At the HSE06 hybrid DFT level, rhombohedral RbCd2BO3Cl2 in R32 shows an E_f of -1.79 eV atom⁻¹.

According to r2SCAN meta-GGA, tetragonal MgTlAs in P4/nmm has an E_f of -0.42 eV atom⁻¹.

According to r2SCAN+rVV10, hexagonal Ba2AuCuP2 in P-6m2 has an E_f of -0.95 eV atom⁻¹.

At the r2SCAN meta-GGA level, rhombohedral Ge4SSeTe2 in R-3m shows an E_f of -0.05 eV atom⁻¹.

At the TM level, orthorhombic SrCa2As2P in Amm2 shows an E_f of -1.11 eV atom⁻¹.

According to r2SCAN+rVV10, TaV5Se4 in Cmmm has an E_f of -0.59 eV atom⁻¹.

At the DFT (PBEsol) level, rhombohedral LaPdGaZn in R3m shows an E_f of -0.60 eV atom⁻¹.

According to WC, hexagonal TaV2C3 in P-6m2 (remark: doubtful: it includes the strain energy of another functional's geometry) has an E_f of -0.19 eV atom⁻¹.

At the MACE-MPA-0 (machine-learned potential) level, tetragonal LaPt2Sn2 in I4/mmm shows an E_f of -0.84 eV atom⁻¹.

According to PET-MAD-S 1.6 (machine-learned potential), orthorhombic MgPb4Se4S in Immm has an E_f of -0.82 eV atom⁻¹.

At the PET-OMAD-S (machine-learned potential) level, tetragonal LuInN2 in I4_1/amd shows an E_f of -0.73 eV atom⁻¹.

According to HSE06 hybrid DFT, CaPd2P4 in I4/mmm has an E_f of -0.67 eV atom⁻¹.

According to SevenNet-l3i5 (machine-learned potential), tetragonal CdZnSi2Sb4 in I-4 has an E_f of 0.04 eV atom⁻¹.

At the DFT (PBEsol) level, triclinic BeAl2Te2Se2 in P1 shows an E_f of -0.58 eV atom⁻¹.

At the PET-MAD-S 1.6 (machine-learned potential) level, orthorhombic HfGe in Pnma shows an E_f of -0.68 eV atom⁻¹.

At the HSE06+D3(BJ) level, monoclinic Te5Se3O16 in Pm (remark: doubtful: the cell isn't fully relaxed) shows an E_f of -0.84 eV atom⁻¹.

According to GAM, tetragonal Pd4Zn2GaSn in P4/mmm has an E_f of -0.66 eV atom⁻¹.

According to vdW-DF, trigonal RbSi in P3m1 has an E_f of 0.03 eV atom⁻¹.

According to rVV10, monoclinic SnTiSe2Te2 in P2/m has an E_f of -0.49 eV atom⁻¹.

At the r2SCAN meta-GGA level, orthorhombic Mn5Fe in Cmmm (remark: doubtful) shows an E_f of 0.10 eV atom⁻¹.

According to r2SCAN+D3(BJ)-ATM, monoclinic BaAu2SiSe2Te2 in C2 has an E_f of -0.72 eV atom⁻¹.

At the HSE06 hybrid DFT level, ZrInGa2 in I-4m2 shows an E_f of -0.46 eV atom⁻¹.

According to HSE06 hybrid DFT, tetragonal YPt3P in I4mm has an E_f of -1.19 eV atom⁻¹.

At the r2SCAN meta-GGA level, monoclinic Sc2SiGeO7 in Cm shows an E_f of -3.10 eV atom⁻¹.